Simulation summary

Calculations on a single magnesium atom on the (211) face of molybdenum with r²SCAN+rVV10 (remark: this method missed its lab check on barriers; the slab's magnetism may be an artefact) yield a second-lowest directional hopping barrier for surface diffusion of 1.195 eV.
Calculations on an added Ru atom in a-As₂Se₃ (mean of per-cell minimum-energy sites) with DFT-r2SCAN (remark: not checked against measurements; a learned potential made the glass; the guest binds to a flaw of the glass in some cells; inside a band) yield a (2+/4+) level relative to the valence band maximum of -0.27 eV.
Calculations on Zn on Si's site in 4H-SiC [P63mc] (4H polytype, hexagonal (h) Si site, charge -1, 1 unpaired electron, no free-carrier scattering, 1e20 defects/cm³, 300 K, relaxation-time approximation) with PBEsol (partly with r²SCAN force constants) + T-matrix and Boltzmann transport (remark: the same calculation in r2SCAN missed its lab check on dopants that give free carriers; the defect's scattering is probably a little low; leaves out scattering by the defect's spin or reorientation; rough, as its electronic state depends on the k-points; sensitive to a small gap between the defect's levels) yield a cut-off frequency below which phonon modes account for 50% of the lattice heat conduction of 2.6 THz and a MFP at the 50% point of the phonon thermal conductivity accumulation function of 1500 nm.
Calculations on the Hᵢ–Mg_Al complex in wurtzite aluminum nitride [P6₃mc] (charge -1, spin 1/2, about Cs symmetry, nucleus: Al with 4 N at 1.84 to 1.91 Å, 3.9 Å from the atom with the most spin, mean of 2 alike) with DD-PBE0 on HSE06 geometries (remark: this charge is never the stable one) yield an e²qQ/h of ²⁷Al of -3.81 MHz and an integrated spin magnetization in the atom's Voronoi volume of 0.016 electrons.